DFT results

Crystal  Symmetry  Method  Remark  Energy of mixing from Cd2TaN3 and Zn2TaN3 in the C2/m structure [meV/atom]
Zn3CdTa2N6  C2  PBEsol+U  doubtful: it includes the strain energy of another functional's geometry  -33.50